Simulation summary

We ran PET-MAD-S 1.6 (machine-learned potential) on InGa2P2As (space group P3m1) (at 2 GPa) (remark: without LO-TO splitting) and found that its ω_max(Γ) is 367 cm⁻¹.